Calculated properties

At the HSE06 (partly with r2SCAN force constants) + T-matrix and Boltzmann transport level, tantalum substituting for carbon in 4H-silicon carbide (P6₃mc, no. 186) (4H polytype, quasi-cubic (k) C site, charge +1, Ta relaxed off the site, no free-carrier scattering, 1e20 defects/cm³) (remark: the same calculation in r2SCAN missed its lab check on dopants that give free carriers; the defect's scattering is probably a little low; from a small supercell, whose images affect the defect strongly) shows a mean phonon-defect scattering rate (2 THz) of 5.7 ns⁻¹, a mean phonon-defect scattering rate (3 THz) of 150 ns⁻¹, a mean phonon-defect scattering rate (4 THz) of 670 ns⁻¹, a mean phonon-defect scattering rate (6 THz) of 130 ns⁻¹, a mean phonon-defect scattering rate (8 THz) of 230 ns⁻¹ and a mean phonon-defect scattering rate (12 THz) of 180 ns⁻¹.
At the HSE06 (partly with r2SCAN force constants) + T-matrix and Boltzmann transport level, fluorine at an interstitial site in beta-gallium oxide (C2/m, no. 12) (charge -1, no free-carrier scattering, 1e20 defects/cm³) (remark: the same calculation in r2SCAN missed its lab check on dopants that give free carriers; the defect's scattering is probably a little low) shows a mean phonon-defect scattering rate (1.5 THz) of 1.5 ns⁻¹, a mean phonon-defect scattering rate (2 THz) of 8.7 ns⁻¹, a mean phonon-defect scattering rate (3 THz) of 35 ns⁻¹, a mean phonon-defect scattering rate (4 THz) of 93 ns⁻¹ and a mean phonon-defect scattering rate (6 THz) of 85 ns⁻¹.
According to HSE06 (partly with r2SCAN force constants) + T-matrix and Boltzmann transport, nitrogen on a lattice site in diamond cubic silicon (neutral, 1 unpaired electron, N relaxed off the site, 1e20 defects/cm³) (remark: the same calculation in r2SCAN missed its lab check; leaves out scattering by the defect's spin or reorientation; from a small supercell, whose images affect the defect strongly) has a mean phonon-defect scattering rate (1 THz) of 0.13 ns⁻¹, a mean phonon-defect scattering rate (1.5 THz) of 0.71 ns⁻¹, a mean phonon-defect scattering rate (2 THz) of 2.7 ns⁻¹, a mean phonon-defect scattering rate (3 THz) of 32 ns⁻¹, a mean phonon-defect scattering rate (4 THz) of 91 ns⁻¹ and a mean phonon-defect scattering rate (6 THz) of 130 ns⁻¹.
At the HSE06 (partly with r2SCAN force constants) + T-matrix and Boltzmann transport level, selenium substituting for oxygen in wurtzite zinc oxide (neutral, 1e20 defects/cm³) (remark: the same calculation in r2SCAN missed its lab check; the longest shear waves are probably too slow) shows a mean phonon-defect scattering rate (0.5 THz) of 0.024 ns⁻¹ and a mean phonon-defect scattering rate (1 THz) of 0.57 ns⁻¹.